Computed values

Ni3Si (Pm-3m), (311) surface, 7.3 Å film / DFT-LDA / workfunction 5.00 eV
Ta3Nb4Rh (P4/mmm), (110) surface, 11.5 Å film / HISS / workfunction 4.64 eV